According to r2SCAN, a C vacancy near the interface of SiO2 on the polar faces of 4H-SiC (3.1 Å into the 4H-SiC from interface 2, the C face, (000-1), of 4H-SiC against SiO2, at a site bonded to 4 Si) (remark: one site in one model; the same calculation in HSE06 missed its lab check) has a trap energy ET − EV for the +2/+1 transition, with EV of 4H-SiC of 0.87 eV and a trap energy ET − EV for the -1/-2 transition, with EV of 4H-SiC of 2.45 eV.